CaBi$_{6}$O$_{4}$(PO$_{4}$)$_{4}$ in P-1, p-type transport by HSE06 with spin–orbit coupling (remark: The holes are so heavy that they may hop rather than move in bands, which the calculation assumes) -> Seebeck coefficient at 600 K (doping 1e+18 per cm³) 778 μV/K, Seebeck coefficient at 600 K (doping 1e+19 per cm³) 579 μV/K, Seebeck coefficient at 600 K (doping 1e+20 per cm³) 381 μV/K, Seebeck coefficient at 600 K (doping 1e+21 per cm³) 183 μV/K
(NH$_{4}$)$_{2}$NaInF$_{6}$ in Fm-3m, free carriers (electrons) by HSE06 with spin–orbit coupling -> Seebeck coefficient at 600 K (doping 1e+18 per cm³) -507 μV/K, Seebeck coefficient at 600 K (doping 1e+19 per cm³) -311 μV/K, Seebeck coefficient at 600 K (doping 1e+20 per cm³) -134 μV/K